the separation of gas-phase Rh(C$_{2}$H$_{4}$) into neutral Rh and C$_{2}$H$_{4}$ fragments was studied in CCSD(T)//ωB97X-D3(BJ) (remark: not checked against measurements; a ground state's spin is unsure; an atom's spin-orbit lowering may be too small), where its bond dissociation energy at 0 K equals 1.79 eV.
the gas-phase dissociation BMe2(OH2) → BMe(OH2) + CH3 was studied in B2GP-PLYP-D3(BJ)//ωB97X-D3(BJ) (remark: not checked against measurements; a ligand is only loosely held, with no true bond), where its bond dissociation energy at 0 K equals 3.18 eV.
Within r²SCAN-D4//ωB97X-D3(BJ), the gas-phase dissociation Ta(NtBu)(OH)3 → Ta(OH)3 + NtBu (remark: not checked against measurements) is found to have a bond dissociation energy at 0 K of 5.96 eV.
the gas-phase dissociation 1-C6H12 → CH2CHCH2CH2 + C2H5 (parent molecule: 1-hexene) was studied in B2GP-PLYP-D3(BJ)//ωB97X-D3(BJ) (remark: not checked against measurements), where its bond dissociation energy at 0 K equals 3.62 eV.
Within CCSD(T)//ωB97X-D3(BJ), the unimolecular decomposition of SiO(OH)$_{2}$(g) to Si(OH)$_{2}$(g) and O(g) (remark: not checked against measurements) is found to have a bond dissociation energy at 0 K of 5.72 eV.
Within ωB97M-V//ωB97X-D3(BJ), the gas-phase dissociation NiCl2(py) → NiCl2 + pyridine (py: pyridine) (remark: not checked against measurements) is found to have a bond dissociation energy at 0 K of 1.38 eV.
Within r²SCAN-D4//ωB97X-D3(BJ), the gas-phase dissociation InMeF → InF + CH3 (remark: not checked against measurements) is found to have a bond dissociation energy at 0 K of 0.50 eV.
Within PBE0-D3(BJ)//ωB97X-D3(BJ), the removal of C$_{6}$H$_{6}$ from gaseous W(C$_{6}$H$_{6}$)(CO)$_{2}$ to leave W(CO)$_{2}$ (remark: not checked against measurements) is found to have a bond dissociation energy at 0 K of 3.50 eV.
the gas-phase dissociation Ga(acac)3 → Ga(acac)2 + acac (acac: acetylacetonato) was studied in ωB97M-V//ωB97X-D3(BJ) (remark: not checked against measurements), where its bond dissociation energy at 0 K equals 4.26 eV.
Within ωB97M-V//ωB97X-D3(BJ), the gas-phase dissociation GeMe3Cl → GeMe3 + Cl (remark: not checked against measurements) is found to have a bond dissociation energy at 0 K of 4.50 eV.
the gas-phase dissociation SbH2(NMe2) → SbH(NMe2) + H was studied in r²SCAN-D4//ωB97X-D3(BJ) (remark: not checked against measurements), where its bond dissociation energy at 0 K equals 2.54 eV.
the gas-phase dissociation HfCl2(NMe2)2 → HfCl(NMe2)2 + Cl was studied in ωB97M-V//ωB97X-D3(BJ) (remark: not checked against measurements), where its bond dissociation energy at 0 K equals 5.53 eV.
the gas-phase dissociation GeMe3Et → GeMe3 + C2H5 was studied in PBE0-D3(BJ)//ωB97X-D3(BJ) (remark: not checked against measurements), where its bond dissociation energy at 0 K equals 3.15 eV.
Within r²SCAN-D4//ωB97X-D3(BJ), the gas-phase dissociation SnH2(NMe3) → SnH(NMe3) + H (remark: not checked against measurements) is found to have a bond dissociation energy at 0 K of 2.69 eV.
Within r²SCAN-D4//ωB97X-D3(BJ), the gas-phase dissociation BMe(NEtMe) → BMe + NEtMe (remark: not checked against measurements) is found to have a bond dissociation energy at 0 K of 4.30 eV.
Within B2GP-PLYP-D3(BJ)//ωB97X-D3(BJ), the gas-phase dissociation InBr3(py) → InBr3 + pyridine (py: pyridine) (remark: not checked against measurements) is found to have a bond dissociation energy at 0 K of 1.41 eV.
Within B2GP-PLYP-D3(BJ)//ωB97X-D3(BJ), the gas-phase dissociation AlH(nPr) → Al(nPr) + H (remark: not checked against measurements) is found to have a bond dissociation energy at 0 K of 1.99 eV.
the gas-phase dissociation HfCl3(NEtMe) → HfCl3 + NEtMe was studied in B2GP-PLYP-D3(BJ)//ωB97X-D3(BJ) (remark: not checked against measurements), where its bond dissociation energy at 0 K equals 4.35 eV.
the unimolecular decomposition of BH(OH)$_{2}$(g) to B(OH)$_{2}$(g) and H(g) was studied in PBE0-D3(BJ)//ωB97X-D3(BJ) (remark: not checked against measurements), where its bond dissociation energy at 0 K equals 4.33 eV.
the gas-phase dissociation Ta(OMe)5 → Ta(OMe)4 + OCH3 was studied in r²SCAN-D4//ωB97X-D3(BJ) (remark: not checked against measurements), where its bond dissociation energy at 0 K equals 4.28 eV.
Within PBE0-D3(BJ)//ωB97X-D3(BJ), the unimolecular decomposition of NHBr$_{2}$(g) to NHBr(g) and Br(g) (remark: not checked against measurements) is found to have a bond dissociation energy at 0 K of 1.59 eV.
the unimolecular decomposition of SbHF(g) to SbH(g) and F(g) was studied in PBE0-D3(BJ)//ωB97X-D3(BJ) (remark: not checked against measurements), where its bond dissociation energy at 0 K equals 4.10 eV.
the unimolecular decomposition of P(O)H(g) to PO(g) and H(g) was studied in ωB97M-V//ωB97X-D3(BJ) (remark: not checked against measurements), where its bond dissociation energy at 0 K equals 2.81 eV.
Within ωB97M-V//ωB97X-D3(BJ), the removal of OH from gaseous AsH(OH) to leave AsH (remark: not checked against measurements) is found to have a bond dissociation energy at 0 K of 3.27 eV.